Calculated properties

Task: estimate the r2SCAN+rVV10 result for BaCl6Sn2 (C2/m, No. 12).
Answer: electron effective mass along the b axis 0.26 m0 and me*[100] 1.1 m0

Task: estimate the DFT (r2SCAN) result for CaO6SnW (P-31c, No. 163).
Answer: O 2p PDOS per atom integrated over occupied states 5.0 and barycentre of the filled part of the O 2p band referenced to the valence band edge Ev -1.92 eV

Q: What does DFT (r2SCAN) give for rutile-type palladium(II) fluoride (P42/mnm, No. 136)?
A: The stiffness coefficient c11 is 101 GPa, the stiffness coefficient c12 is 95.8 GPa, the stiffness coefficient c13 is 90.4 GPa, the stiffness coefficient c33 is 165 GPa, the stiffness coefficient c44 is 18.0 GPa and the stiffness coefficient c66 is 81.6 GPa.

Q: What does r2SCAN+U give for BiCr2MnO8 (Cmmm, No. 65)?
A: The average Bader volume of Bi is 12.2 Å^3, the average Bader volume of Mn is 6.7 Å^3, the average Bader volume of Cr is 7.3 Å^3 and the average Bader volume of O is 11.6 Å^3.

Q: What does DFT (r2SCAN) give for MgPd6Te (P4/mmm, No. 123)?
A: The Pd 4d contribution to N(EF) in states per eV per Pd atom is 0.53, the Te 5s contribution to N(EF) in states per eV per Te atom is 0.015 and the Te 5p contribution to N(EF) in states per eV per Te atom is 0.65.

Task: estimate the DFT (r2SCAN) result for Ag7Cu (R-3m, No. 166).
Answer: plasma energy 8.84 eV, Fermi-surface rms average of vF 13.8 ×10⁵ m/s, resistivity–mean free path product (ρλ) 8.87 ×10⁻¹⁶ Ω m², ωp,min 8.26 eV, maximum Drude plasma frequency 9.11 eV and resistivity–mean free path product along the best axis 8.16 ×10⁻¹⁶ Ω m²

Q: What does DFT (r2SCAN) give for AlDy2 (Pnma, No. 62)?
A: The stiffness coefficient c11 is 95.9 GPa, the stiffness coefficient c12 is 30.1 GPa, the stiffness coefficient c13 is 32.7 GPa, the stiffness coefficient c22 is 104 GPa, the stiffness coefficient c23 is 53.4 GPa and the stiffness coefficient c33 is 90.3 GPa.

Task: estimate the DFT (r2SCAN) result for Se8Ti4Zr (R-3m, No. 166).
Answer: stiffness coefficient c11 117 GPa, stiffness coefficient c12 16.2 GPa, stiffness coefficient c13 34.0 GPa, stiffness coefficient c33 98.4 GPa, stiffness coefficient c44 44.1 GPa and stiffness coefficient c14 -12.9 GPa